Computed values

mercury cobalt bromide (HgCoBr4) (P-42c) was studied in r2SCAN+U+rVV10, where its magnitude of the spin contribution to the cobalt magnetic moment in the presence of SOC equals 2.60 μ_B and its total spin magnetic moment with spin-orbit coupling equals 3.00 μB per formula unit. Within r²SCAN, SrAl3AmO7 (Cmm2) is found to have a magnitude of the spin contribution to the americium magnetic moment in the presence of SOC of 5.25 μ_B. Within r²SCAN, the Nb-Au-Al compound NbAuAl (P63/mmc) is found to have a magnitude of the spin contribution to the niobium magnetic moment in the presence of SOC of 0.18 μ_B. Within r²SCAN, cesium lead palladium fluoride (CsPbPdF6) (Imma) is found to have a magnitude of the spin contribution to the palladium magnetic moment in the presence of SOC of 0.54 μ_B. Within r²SCAN, sodium mercury fluoride (NaHgF4) (C2/m) is found to have a magnitude of the spin contribution to the mercury magnetic moment in the presence of SOC of 0.32 μ_B and a magnitude of the spin contribution to the fluorine magnetic moment in the presence of SOC of 0.16 μ_B. Within r²SCAN, the Mn-Pt-Zn compound Mn2Pt4Zn3 (C2/m) is found to have a magnitude of the spin contribution to the manganese magnetic moment in the presence of SOC of 3.97 μ_B. Within r²SCAN, the Ni-Pd-Pt compound Ni4Pd2Pt3 (C2/m) is found to have a magnitude of the spin contribution to the nickel magnetic moment in the presence of SOC of 0.98 μ_B, a magnitude of the spin contribution to the palladium magnetic moment in the presence of SOC of 0.29 μ_B, a magnitude of the spin contribution to the platinum magnetic moment in the presence of SOC of 0.33 μ_B and a total spin magnetic moment with spin-orbit coupling of 5.13 μB per formula unit. the Co-Pt compound CoPt4 (I4/m) was studied in r²SCAN, where its magnitude of the spin contribution to the cobalt magnetic moment in the presence of SOC equals 2.25 μ_B, its magnitude of the spin contribution to the platinum magnetic moment in the presence of SOC equals 0.32 μ_B and its total spin magnetic moment with spin-orbit coupling equals 3.36 μB per formula unit.